monoclinic Th2CoGe2 [C2/m]
functional: DFT-r2SCAN
E_form: -0.68 eV atom⁻¹

NaSr4O4F [I4/m]
functional: DFT-r2SCAN
E_form: -2.92 eV atom⁻¹